Calculated properties

r2SCAN meta-GGA gives an O atom (bonded to 1 In and 3 Zn; 3.34 Å from the defect) at an O vacancy holding two H (charge +2; as one H on metal and a hydroxyl; the missing O was bonded to 3 In and 1 Zn; nearest metals Zn at 1.9 Å, In at 2.1 Å, In at 2.2 Å, Ga at 3.7 Å and In at 3.8 Å) in amorphous In-Ga-Zn oxide (In:Ga:Zn = 2:1:2) (remark: such values missed their lab check; a learned potential made the glass) an electric quadrupole coupling constant C_Q of the O-17 nucleus of 2.76 MHz and an electric-field-gradient (EFG) asymmetry η of 0.80. r2SCAN meta-GGA predicts that an O atom (bonded to 1 Ga and 2 Zn; 3.26 Å from the defect) at an O vacancy with one H 2.4 Å away (charge -1; as H on metal; the missing O was bonded to 2 Ga and 1 Zn; the metals nearest to the vacant site are Ga at 1.5 Å, Zn at 1.7 Å, Ga at 2.1 Å, Ga at 2.6 Å and Ga at 2.9 Å) in amorphous Ga-Zn oxide (Ga:Zn = 5:1) (remark: such values missed their lab check; a learned potential made the glass; metals trap two of the electrons) has an electric quadrupole coupling constant C_Q of the O-17 nucleus of 5.02 MHz and an electric-field-gradient (EFG) asymmetry η of 0.50.